DFT results

| crystal | space group | case | method | remark | result |
|---|---|---|---|---|---|
| intermetallic HfFe5 | F-43m | +3.6% axial strain in the [110] direction | DFT-LDA | - | magnetic moment 1.72 μB/atom |
| V3PdN | Pm-3m | - | DFT (r2SCAN) | - | lowest optical phonon at the zone centre (negative if imaginary) 163.4 cm⁻¹ |
| Mg2Zn3SSe4 | R3m | - | DFT (r2SCAN) | without LO-TO splitting | highest zone-center phonon 338 cm-1 |
| Ca4N2ClI | P-6m2 | -1% axial strain in the [11-20] direction | hybrid DFT (HSE06) | - | volume 20.8 Å³/atom |